{"compound": "the reaction Al(CH2CHCH2)(N(CH3)2)* → Al(CH2CHCH2)* + N(CH3)2* on Al/Co-terminated CoAl(110)", "method": "r2SCAN+rVV10//rev-vdW-DF2", "remark": "this method puts whole depositions too far uphill; the slab's lower magnetic state isn't used", "reaction energy E_rxn, non-interacting separate adsorbates [eV]": 0.00}
{"compound": "aqueous cleavage of the Si-O bond of SiF3-OSO2OH (a cluster model of SiO2 in sulfuric acid) by HF with H3O⁺", "system": "reactants plus 3 explicit H2O, preformed etchant complex conc. 1 M, associative mechanism", "method": "LC-ωPBE-D3(BJ)/SMD//B3LYP-D4", "remark": "this method missed its lab check", "Gibbs free energy of association of the separated reactants into the reactant complex at 25 °C [kJ/mol]": -5.4, "relative Gibbs energy of TS1 (Si-F bond forming and H transfer, 25 °C, separated reactants taken as zero) [kJ/mol]": 14.7, "Gibbs free energy of the intermediate (adduct) relative to the separated reactants at 25 °C [kJ/mol]": -18.6, "Gibbs free energy change from the separated reactants to the product complex at 25 °C [kJ/mol]": -28.8}
{"compound": "Ga₂O₃ in the amorphous state", "system": "Ga atom (bonded to 5 O; 4.00 Å from the defect) at interstitial H (charge -1; as H on metal; nearest metals Ga at 1.6 Å, Ga at 2.5 Å, Ga at 2.6 Å, Ga at 2.8 Å and Ga at 3.7 Å)", "method": "HSE06 on r2SCAN geometries", "remark": "such values missed their lab check; a learned potential made the glass; usually not the lowest form at this charge; includes a lasting rearrangement of the glass", "NQCC C_Q for Ga-71 [MHz]": 18.7}
{"compound": "Ta(HCl)(NH₂)* dissociation into Ta(NH₂)* + HCl* on the nitrogen-terminated (101̄1) surface of ε-TaN", "method": "harmonic transition-state theory on r2SCAN+rVV10//rev-vdW-DF2", "remark": "the same calculation in rev-vdW-DF2 missed its lab check on barriers; freeing the products takes more than this barrier; the barrier may be far too high, as the path may not begin at the reactant's lowest pose; a reactant or product has no intact minimum; further bonds break past the saddle", "log10(kf/s⁻¹) at 200 °C": 7.4, "log10(kf/s⁻¹) at 300 °C": 8.2, "log10(kf/s⁻¹) at 400 °C": 8.8}
{"compound": "conversion of adsorbed CHC and adsorbed oxygen into adsorbed C2 and adsorbed OH on Ir(211)", "method": "rev-vdW-DF2", "remark": "this method missed its lab check", "activation energy relative to the separately adsorbed reactants [eV]": 2.31}
{"compound": "cubic Si", "space_group": "No. 227", "system": "Rh substituting for Si at the Lomer dislocation, Burgers vector 1/2⟨110⟩, line along ⟨110⟩, glide plane (001), core structure: 5/7 ring, one defect per 15.4 Å of line", "method": "HSE06 on r2SCAN geometries", "remark": "the same calculation in r2SCAN missed its lab check; the crystal between the cell's cores is strongly sheared", "binding energy to the dislocation (positive = attractive) for a mid-gap Fermi level, charge state -1 at the core and +1 in the bulk [eV]": 0.96, "defect–dislocation interaction energy at defect charge q = +1, with attraction counted as positive [eV]": 0.42, "defect–dislocation interaction energy at defect charge q = 0, with attraction counted as positive [eV]": 0.72, "defect–dislocation interaction energy at defect charge q = -1, with attraction counted as positive [eV]": 1.28}
{"compound": "electron-attachment-induced fragmentation of gaseous Mg(O₂CH) into O₂CH⁻ and a neutral magnesium atom", "method": "B2GP-PLYP-D3(BJ)//ωB97X-D3(BJ)", "remark": "not checked against measurements", "reaction threshold energy from thermochemistry at 0 K [eV]": 0.27}
{"compound": "otherwise H-covered 4H-SiC(000-1)", "system": "reaction SiHCl(g) → SiHCl* (addition to dangling bonds; the Si atom bridges the two sites) at two neighbouring top atoms (bare C and bare C), 0.98 nm² cell", "method": "r2SCAN+rVV10", "remark": "this method missed its lab check on barriers; a spin crossing wasn't calculated; the saddle may be that of another motion", "surface reaction barrier from the adsorbed reactant, E_act [eV]": 0.04, "TS energy vs. separated reactants [eV]": -3.16, "reverse activation barrier Ea(rev) [eV]": 1.65}
{"compound": "gaseous La(iPr-fmd)⁻", "system": "doublet, anion of: (N,N'-diisopropylformamidinato)lanthanum", "method": "r2SCAN-D4//ωB97X-D3(BJ)", "relative electronic energy of the quartet state (doublet = 0) [eV]": 0.24}
{"compound": "TaB2", "space_group": "P6/mmm", "system": "Co migration by the vacancy mechanism, on Ta's site, paired with a vacancy of Ta", "method": "optB86b-vdW on r2SCAN geometries", "remark": "not checked against measurements; an upper bound; activation energies built on it missed their lab check", "Em in the (001) plane [eV]": 4.48, "upper-bound activation energy for migration in three dimensions [eV]": 6.69, "energy of the highest solute–vacancy exchange transition state above the lowest-energy solute–vacancy pair [eV]": 1.10}
{"compound": "Mg2Cu3Si", "space_group": "P63/mmc", "method": "RPBE", "remark": "not checked against measurements", "ρ₀λ product along a (constant mean free path approximation) [×10⁻¹⁶ Ω m²]": 21.4, "ρ₀λ product along c (constant mean free path approximation) [×10⁻¹⁶ Ω m²]": 9.76, "directionally averaged resistivity–mean free path product, constant-λ approximation [×10⁻¹⁶ Ω m²]": 15.3}
{"compound": "H₂S on the unpassivated (111) face of bixbyite-phase Y₂O₃", "system": "molecularly adsorbed at 0.52 per nm²", "method": "r2SCAN+rVV10", "remark": "not checked against measurements; at best metastable, as a reacted form is lower in r2SCAN+rVV10", "adsorption energy, defined as E(adsorbate/surface) − E(surface) − E(free adsorbate) [eV]": -0.42}
{"compound": "the reaction CH3OH* + O* → CH3O* + OH* on Ru(10-11)", "method": "optB88-vdW//rev-vdW-DF2", "remark": "the same calculation in rev-vdW-DF2 missed its lab check", "activation energy relative to the separately adsorbed reactants [eV]": 0.27}
{"compound": "InGaZnO₄ (amorphous, low density, 5.53 g/cm³)", "system": "O atom (bonded to 2 In and 1 Ga at 1.81 to 2.23 Å), melt-quench model no. 5, without defects", "method": "r²SCAN", "remark": "such values missed their lab check; a learned potential made the glass", "¹⁷O C_Q [MHz]": 5.39, "quadrupolar asymmetry": 0.49}
{"compound": "alpha-quartz SiO₂", "space_group": "No. 154", "system": "O self-interstitial (Oᵢ), charge -1, spin 1/2, about C1 symmetry, nucleus: O with 2 Si at 1.60 Å, 2.73 Å from the atom with the most spin", "method": "PBEsol on HSE06 geometries", "isotropic ¹⁷O HFCC [MHz]": -7.76, "anisotropic ¹⁷O hyperfine coupling constant b (A∥ = a + 2b) [MHz]": -2.28, "¹⁷O NQCC [MHz]": -5.35, "spin density integrated over the atom's Voronoi cell [electrons]": 0.014}
{"compound": "gaseous MoHCp2", "method": "ωB97X-D3(BJ)", "total dipole moment [D]": 0.87}
{"compound": "gas-phase reaction BH2(OH) → BH + H2O", "method": "ωB97M-V//PBE0-D3(BJ)", "remark": "not checked against measurements; the saddle lies below the separated products", "ΔH^‡(298 K), single step [kJ/mol]": 468.4, "Gibbs free energy of activation at 298 K and 1 bar (one step) [kJ/mol]": 465, "Gibbs free energy of activation at 500 K and 1 bar (one step) [kJ/mol]": 462, "Gibbs free energy of activation at 700 K and 1 bar (one step) [kJ/mol]": 459}
{"compound": "Mo/N-terminated β-Mo₂N(001) with adsorbed MoO(NH₂)Cl₃", "method": "r2SCAN+rVV10//rev-vdW-DF2", "remark": "the same calculation in rev-vdW-DF2 missed its lab check", "formation energy with Mo(s), HCl(g), NH₃(g), H₂O(g) and H₂(g) as reference species [eV]": -7.49}
{"compound": "amorphous In-Ga-Zn oxide (In:Ga:Zn = 1:1:4)", "system": "Zn atom (bonded to 4 O at 1.93 to 2.00 Å), defect-free, quenched sample 1", "method": "r²SCAN", "remark": "such values missed their lab check; a learned potential made the glass", "nuclear quadrupole coupling constant C_Q of ⁶⁷Zn [MHz]": 14.3, "quadrupolar asymmetry": 0.59}
{"compound": "Cl⁻ coordination to aqueous [RhCl(H₂O)₅]²⁺ forming [RhCl₂(H₂O)₄]⁺ and releasing H₂O", "method": "PBE0-D3(BJ)/SMD//B3LYP-D4 with 12 explicit outer waters", "remark": "the same calculation in ωB97M-V/SMD missed its lab check; the method's mean absolute error on like measurements is 2.2 log units", "log10 of the association constant at 25 °C": 1.7}
{"compound": "a-InGaZnO (In:Ga:Zn = 2:2:1)", "system": "Ga atom (bonded to 5 O; to 4 O without the defect; 2.58 Å from the defect) at interstitial H (charge -1; as a hydroxyl; nearest metals Ga at 2.4 Å, Zn at 2.4 Å, Ga at 2.6 Å, In at 2.8 Å and Zn at 2.9 Å)", "method": "r²SCAN", "remark": "not checked against measurements; a learned potential made the glass; it may ionize in a larger cell; metals trap two of the electrons, and in HSE06 such forms are almost never as stable as charge +1; without the cell's charged background, about 0.2 eV higher per unit of positive charge; with the core hole its sign may differ", "ΔEB(Ga 1s, initial state) with respect to the pristine-film Ga average [eV]": 0.13, "Ga 1s binding energy shift in the initial-state approximation, relative to the same atom without the defect [eV]": 0.33}
{"compound": "a-InGaZnO (In:Ga:Zn = 1:3:2)", "system": "O atom (bonded to 2 Ga and 1 Zn at 1.85 to 1.92 Å) (the 3rd highest in coupling of 3 such), melt-quench model no. 7, without defects", "method": "r²SCAN", "remark": "such values missed their lab check; a learned potential made the glass", "¹⁷O C_Q [MHz]": 3.91, "quadrupolar asymmetry": 0.06}
{"compound": "amorphous Ga-Zn oxide (Ga:Zn = 1:1)", "system": "O atom (bonded to 1 Ga and 2 Zn; 2.84 Å from the defect) at an O vacancy holding one H (charge -1; as H on metal; the missing O was bonded to 3 Ga; nearest metals Ga at 1.8 Å, Ga at 1.9 Å, Ga at 2.3 Å, Zn at 3.1 Å and Zn at 3.2 Å)", "method": "r²SCAN", "remark": "not checked against measurements; a learned potential made the glass; metals trap two of the electrons, and in HSE06 such forms are almost never as stable as charge +1; without the cell's charged background, about 0.2 eV higher per unit of positive charge; with the core hole its sign may differ", "ΔEB(O 1s, initial state) with respect to the pristine-film O average [eV]": -0.64, "O 1s binding energy shift in the initial-state approximation, relative to the same atom without the defect [eV]": -0.29}
{"compound": "Rh(CH₂CHCH₂)₃ + SiCl₄ → Rh(CH₂CHCH₂)₂Cl + SiCl₃CH₂CHCH₂ (gas-phase ligand exchange)", "method": "ωB97X-D3(BJ)", "d(Rh-C) for the reacting bond of reactant 1 [Å]": 2.13, "MBO of the reacting Rh–C bond in reactant 1": 1.77, "first reactant's Hirshfeld charge on rhodium [e]": 0.39, "Si–Cl bond length (reacting bond, second reactant) [Å]": 2.02, "Mayer bond order of the reacting Si-Cl bond in the second reactant": 1.25, "Hirshfeld charge of the silicon atom in the second reactant [e]": 0.34}